Task: estimate the r²SCAN ΔSCF on r²SCAN+rVV10 geometries result for a Sb atom (in C2H6O2Sb; bonded to 2 O, and to O of the surface) of the adsorbed product of the step O-Sb(OEt)2* + H2O → O-Sb(OH)(OEt)* + EtOH (earlier: Sb(OEt)3 binds at O-H and loses OEt as EtOH) on (101)-oriented α-cristobalite SiO<sub>2</sub> with a single-silanol surface concentration of 4.9 × 10¹⁴ cm⁻² (coverage 0.61 × 10¹⁴ cm⁻²) (remark: not checked against measurements; the product may have lower forms).
Answer: initial-state part of the Sb 3d5/2 shift (relative to Sb bonded to 3 O in gaseous Sb(OEt)3) 1.34 eV